Calculated properties

Within r2SCAN+U shifted to the HSE06 gap, NiCr2Ti3(PO4)6 [P1] is found to have a refractive index at 589 nm (at 49° from b) of 1.65, a refractive index at 589 nm (at 20° from c) of 1.89 and a refractive index at 589 nm (nearly perpendicular to the bc plane) of 1.93.